Calculated properties

crystal	space group	functional	rise of pressure for each kelvin at fixed volume and 300 K by PBEsol [MPa/K]
LaP2Tc2	#139	DFT-PBEsol	2.98